Computed values

* orthorhombic BaHgS2 in Pmc21: derived from G₀W₀@HSE06 G0W0 correction to the HSE06 band gap 0.45 eV
* BaW2O6(SeO3) in P21: derived from G₀W₀@HSE06 G0W0 correction to the HSE06 band gap 1.04 eV
* HgGa2Se3 in P21/m: derived from G₀W₀@HSE06 G0W0 correction to the HSE06 band gap 0.84 eV
* orthorhombic Ga4SnO7 in Pmn21: derived from G₀W₀@HSE06 G0W0 correction to the HSE06 band gap 1.40 eV